barium lanthanum nickel arsenide (BaLaNi₂As₂) in No. 164, Sb on the As site (Sb_As), 1 out of 8 by r2SCAN -> lattice constant a 4.178 Å, lattice constant c 9.012 Å, mean distance from the doped site to its 3 nearest neighbours 2.533 Å, change in volume per atom 2.082 %
CaGe₂O₅ in No. 55, Au on the Ge site (Au_Ge) (6-fold site), 1 out of 8 by HSE06 -> lattice constant a 7.396 Å, lattice constant b 8.302 Å, lattice constant c 5.820 Å, mean distance from the doped site to its 6 nearest neighbours 2.059 Å, change in volume per atom 2.855 %